DFT results

compound	space group	system	method	remark	workfunction [eV]
cubic Zn2PdTi	F-43m, cubic	(110) facet, 4.3 Å thick film	r²SCAN	-	4.41
Nb3W	R-3m	(0001) surface, 5.6 Å film	r²SCAN	-	3.58
orthorhombic Pt2Hf3Mg	Pmc2_1, orthorhombic	(110) facet, 7.8 Å thick film	PBEsol	-	3.65
hexagonal Zn4RhIrSi2	P-6m2, hexagonal	(11-20) facet, 10.1 Å thick film	HSE06	doubtful: the cell's symmetry or starting geometry may have kept it from a lower structure	4.80
Ti3Sb	I4/mcm	(101) surface, 9.3 Å film	r²SCAN	-	3.65
Ga2PtCa	-	(010)-oriented slab, ≈10 Å thick, Ca → Eu substitution at the outermost Ca sites	HSE06	-	2.68
monoclinic NiTi2As	P2_1/m, monoclinic	(001) facet, 13.1 Å thick film	LDA	-	3.69
CaPtZn3	-	(110) film, about 10 Å thick ({112} on the underlying tetragonal axes), with Li for the outermost Ca	HSE06	doubtful	4.21